First-principles data

At the HSE06 on r2SCAN geometries level, an O atom (bonded to 1 Ga and 2 Zn; 2.91 Å from the defect) at an O vacancy (charge +2; the missing O was bonded to 2 Ga and 1 Zn; nearest metals Zn at 1.8 Å, Ga at 2.0 Å, Ga at 2.4 Å, Ga at 3.0 Å and Zn at 3.2 Å) in amorphous Ga-Zn oxide (Ga:Zn = 1:1) (remark: such values missed their lab check; a learned potential made the glass) shows a quadrupole coupling C_Q of ¹⁷O of 6.12 MHz. At the r²SCAN level, an O atom (bonded to 2 Ga and 2 Zn; 3.75 Å from the defect) at interstitial H (charge +1; as a hydroxyl; nearest metals Zn at 2.3 Å, Ga at 2.6 Å, In at 2.6 Å, In at 2.7 Å and Ga at 2.9 Å) in a-InGaZnO (In:Ga:Zn = 2:3:1) (remark: such values missed their lab check; a learned potential made the glass) shows a quadrupole coupling C_Q of ¹⁷O of -2.79 MHz and a field-gradient asymmetry η of 0.50. At the r2SCAN+rVV10 level, Sc-doped polar orthorhombic ZrO₂ (Pca2₁) with Sc on 12.5% of cation sites and charge-compensating vacancies on 3.12% of O sites ((111) film, biaxial strain ε = 0%, one quasi-random cation arrangement in a Zr₂₈Sc₄O₆₂ cell) (remark: not checked against measurements; the polar phase is strongly distorted) shows a calculated band gap (counting any defect levels) of 4.1 eV. At the LAK ΔSCF on r2SCAN geometries level, an O atom (bonded to 1 W at 2.03 Å and 2 Zr at 2.12 to 2.15 Å; 3.1 Å from the defect's centre; 2.2 Å into the orthorhombic Hf0.5Zr0.5O2 from the electrode's outer plane that the polarization points towards) at N on O's site (in the electrode's outer plane that the polarization points towards) in a stack of orthorhombic-phase Hf₀.₅Zr₀.₅O₂ layer contacted on both sides by W(001), with oxygen added at 6.0 atoms nm⁻² (remark: atoms' shifts narrowly missed their lab check; one small model of the interface; the stack has a lower, rebuilt form; includes a wider rearrangement of the stack; atoms move off their sites; the shift's zero is unsure by a few tenths of an eV) shows a core-level O 1s binding-energy shift (relative to the mean line 3 to 5.5 Å from the metal in the orthorhombic Hf0.5Zr0.5O2 without the defect) of -0.05 eV. According to r²SCAN, a Zn atom (bonded to 5 O; to 4 O without the defect; 2.64 Å from the defect) at interstitial H (charge -1; as a hydroxyl; nearest metals Zn at 2.5 Å, Zn at 2.6 Å, Zn at 2.6 Å, Zn at 2.7 Å and In at 2.7 Å) in amorphous In-Zn oxide (In:Zn = 1:5) (remark: not checked against measurements; a learned potential made the glass; it may ionize in a larger cell; metals trap two of the electrons, and in HSE06 such forms are almost never as stable as charge +1; includes a lasting rearrangement of the glass; without the cell's charged background, about 0.2 eV higher per unit of positive charge; with the core hole its sign may differ) has an initial-state Zn 1s binding-energy shift (relative to its element's mean in the defect-free film) of -0.23 eV and an initial-state Zn 1s binding-energy shift (relative to the same atom without the defect) of -0.08 eV. According to r2SCAN+rVV10, P21/c HfO₂ with N and H substituting for 1.56% and 1.56% of the anions respectively (Hf₃₂O₆₂NH supercell, cell shape and volume relaxed to zero stress) (remark: not checked against measurements) has a shortest edge of the pseudocubic cell of 5.096 Å, a middle edge of the pseudocubic cell of 5.176 Å and a longest edge of the pseudocubic cell of 5.269 Å. According to rev-vdW-DF2//r2SCAN+rVV10, the reaction H2O(g) + CH3* → OH* + CH4(g) (exchange with a surface group; the molecule's H atom bonds to the surface group's C atom, and the rest of the molecule stays on the surface) at a surface In atom on otherwise clean (101̄0)-oriented InN surface (adjacent N-H group, surface supercell of 1.61 nm²) (remark: not checked against measurements) has an activation barrier (from the adsorbed state) of 0.83 eV, a transition-state energy (relative to the separated reactants) of 0.09 eV and a reverse barrier (from the adsorbed products) of 0.96 eV. At the HSE06 on r2SCAN geometries level, a Ga atom (bonded to 5 O; 2.87 Å from the defect) at an O vacancy holding one H (charge +1; as H on metal; the missing O was bonded to 3 Ga; nearest metals Ga at 1.9 Å, Ga at 2.3 Å, Ga at 2.7 Å, Ga at 2.9 Å and Ga at 2.9 Å) in amorphous ternary oxide containing indium and gallium in a mole ratio of 1 to 2 (remark: such values missed their lab check; a learned potential made the glass) shows a quadrupole coupling C_Q of ⁷¹Ga of -10.4 MHz. At the HSE06 level, Coᵢ in Si (charge 0, spin 1/2, about D3d symmetry, nucleus: Si with 4 Si at 2.36 Å, 5.9 Å from the atom with the most spin, mean of 12 alike) (remark: not HSE06's ground state) shows a net spin on the atom (in its Voronoi cell) of -0.002 electrons and a net s spin on the atom (in its PAW sphere) of -0.001 electrons. At the HSE06 level, Asᵢ in 4H-SiC (4H phase, in the +5 charge state) (remark: from a small supercell, whose images affect the defect strongly) shows an on-site force constant of As (softest direction) of 29.3 eV/Å², an on-site force constant of As (intermediate direction) of 30.2 eV/Å² and an on-site force constant of As (stiffest direction) of 31.7 eV/Å². At the r2SCAN+rVV10 level, Al,P co-doped antipolar orthorhombic Pbca Hf₀.₅Zr₀.₅O₂ with 3.12% Al and 3.12% P on the cation sites (0 GPa, Hf₁₅Zr₁₅AlPO₆₄ quasirandom supercell, single configuration) shows an effective coordination number of P of 3.9, a mean bond length of P of 1.558 Å, an effective coordination number of O of 3.2 and a mean bond length of O of 2.090 Å. According to r2SCAN+rVV10, Zn-doped polar orthorhombic ZrO₂ (Pca2₁) with Zn on 3.12% of cation sites and charge-compensating vacancies on 1.56% of O sites (biaxially strained (+2%) (001) film, single Zr₃₁ZnO₆₃ SQS, coherent polarization reversal through the tetragonal structure) (remark: not checked against measurements; the tetragonal structure is no minimum here, so the path may pass by others) has an energy of the reversed state relative to the start, with the dopants left in place of 7.0 meV per formula unit and a spontaneous polarization (half the charge switched along c) of 41.2 μC/cm². According to r²SCAN, the Cu_Ga-Liᵢ complex in GaAs (charge -1, C3v symmetry, local vibrational mode: the 2nd highest of 2, 2-fold degenerate) has an isotope shift of the harmonic wavenumber (⁶Li in place of ⁷Li at the defect's Li) of 20.8 cm-1. According to r2SCAN on r2SCAN+rVV10 geometries, a surface Ru atom (bonded to H and 9 Ru; level with the adsorbate-free surface's top heavy atom) beside intact adsorbed Mo(NtBu)2(NMe2)2 on bare Ru(0001) (coverage 0.63 per nm²) (remark: partly dissociated, with a bond stretched by over 18%) has a Bader charge of Ru (ground state) of -0.01 e and a Bader charge of Ru (with the core hole, counting its charge) of -0.29 e. At the HSE06 on r2SCAN geometries level, a Zn atom (bonded to 4 O at 1.98 to 2.23 Å) in amorphous ternary oxide containing gallium and zinc in a mole ratio of 2 to 1 (pristine, quenched model 7) (remark: such values missed their lab check; a learned potential made the glass) shows a quadrupole coupling C_Q of ⁶⁷Zn of 22.6 MHz. According to HSE06, the Au_Si–H complex near the Si(001)/SiO₂ interface (distance from interface 1 into the Si: 3.6 Å) (remark: one site in one model) has a net spin moment (charge state 0) of 0.00 μB.